Calculated properties

According to hybrid DFT (HSE06), Ag2HgSnTe2S2 (C2) has a hole Fermi surface complexity factor (HSE06) of 0.9, a m$_{h}$* in the lightest direction (HSE06) of 0.32 m₀, a maximum effective mass of holes over all directions with the HSE06 hybrid functional of 0.95 m₀, a minimum vertical separation between the two highest valence bands near the VBM (HSE06) of 0.12 eV, an assured hole Fermi surface complexity factor (HSE06) of 0.9 and an assured hole DOS mass m$_{dh}$ calculated with the HSE06 hybrid functional of 0.48 m₀.